Within r2SCAN, interstitial I in TiSi (Pnma) (another low site, I takes a site of Si and pushes that atom out, I next to 7 Ti and 4 Si, host Si displaced off the lattice sites, 0.10 Å from the nearest ideal Si site) is found to have a shortest I-Ti distance of 2.63 Å and a shortest I-Si distance of 2.71 Å.